DFT results

Sc4AsSbBi2 in P2/m
functional: r2SCAN meta-GGA
DOS within ~0.2 eV of EF: 0.159 states/eV per atom